First-principles data

- SrTiO<sub>3</sub>–Sr<sub>0.5</sub>Pb<sub>0.5</sub>TiO<sub>3</sub> heterointerface, pseudomorphic on SrTiO<sub>3</sub>(001): a dielectric-dependent hybrid + SOC (remark: this method failed a lab check: barrier for electrons) electron barrier from SrTiO<sub>3</sub> into Sr<sub>0.5</sub>Pb<sub>0.5</sub>TiO<sub>3</sub> -0.068 eV
- GaAs–GaAsSb (Sb content 18.75%) heterointerface, pseudomorphic on GaAs(110): HSE06 + SOC electron barrier from GaAs into GaAs<sub>0.8125</sub>Sb<sub>0.1875</sub> 0.053 eV, hole barrier from GaAs into GaAs<sub>0.8125</sub>Sb<sub>0.1875</sub> -0.316 eV, computed energy gap of GaAs 1.304 eV, computed energy gap of GaAs<sub>0.8125</sub>Sb<sub>0.1875</sub> 1.042 eV